First-principles data

With DFT-r2SCAN, we obtain for the (110) surface of RuPdZnGa in F-43m (6.4 Å film) a mean nearest-neighbour distance of 2.565 Å, a z_max − z_min of the slab's atomic positions of 4.482 Å and a closest atom–atom distance of 2.520 Å. Calculations on a (001) slab of niobium boride Nb₂B₃ in Cmcm (4.7 Å film) with DFT-r2SCAN (remark: doubtful) yield an average DOS within approximately ±0.2 eV of the Fermi level of 0.406 states/eV per atom. With PBEsol+DMFT, we obtain for antimony replacing silicon (site 5 of 5) in ordered RuGe₀.₁₂₅Si₀.₈₇₅ in P4/mmm (14.3% Sb) a maximum long-time d-shell magnetic moment in the paramagnetic phase of 0.038 μ_B and a maximum equal-time d-shell moment of 1.415 μ_B. With DFT (LDA), we obtain for a neutral Ba vacancy in Ba2AuInO4 in P4/mmm (32-atom cell, from the pure elements) (remark: doubtful: it includes the strain energy of another functional's geometry) a formation energy of 7.3 eV. Calculations on W substituting for Ta in Ta3Mn in Pm-3n (1 in 24) with PBEsol+DMFT yield a maximum long-time d-shell magnetic moment in the paramagnetic phase of 0.793 μ_B and a maximum equal-time d-shell moment of 2.240 μ_B. With MACE-MPA-0 (machine-learned potential), we obtain for Zr₅Se₅O₃ in Cm a shear modulus (VRH average) of 31.88 GPa, an aggregate Young's modulus Y (VRH) of 81.67 GPa, a highest Γ-point phonon frequency of the simulation cell of 457.4 cm⁻¹, a Voigt-Reuss-Hill Poisson ratio ν_VRH of 0.281, a longitudinal wave speed cL in a polycrystal of 4.354 km/s and a transverse sound velocity vt of the polycrystalline aggregate of 2.404 km/s. Calculations on the calcium zirconium oxide Ca₂Zr₃O₈ in C2/m with DFT-PBEsol (remark: doubtful) yield a hole effective mass (harmonic mean over directions) of 1.959 m₀. With DFT-HSE06, we obtain for a neutral barium vacancy in BaSrSiO₄ in P2₁/m (28-atom cell, from the pure elements) (remark: doubtful: it includes the strain energy of another functional's geometry) a formation energy of 10.0 eV. With SevenNet-0 (machine-learned potential), we obtain for SrPtIn in P-62m a heat of formation of -0.8 eV per atom. With DFT-r2SCAN, we obtain for the (010) surface of MnZnF4 in P21/c (7.2 Å film) (remark: not the ground state) a net spin moment of 0.8 Bohr magnetons per atom. Calculations on a neutral H interstitial in SrY2Te4 in P2/m (28-atom cell) with DFT-r2SCAN yield a largest displacement magnitude among host-lattice atoms of 0.405 Å. With DFT-r2SCAN, we obtain for a neutral native platinum interstitial in platinum silver telluride Pt₃Ag₃Te₈ in R3̄m (28-atom cell) a largest displacement magnitude among host-lattice atoms of 2.401 Å.